- Cs2LiAgBr2Cl2 in #25: hybrid DFT (HSE06) (remark: doubtful: the cell and its end members may not have kept one structure) alloy formation enthalpy from the P4mm parent compounds Cs2LiAgBr4 and Cs2LiAgCl4 10.13 meV atom⁻¹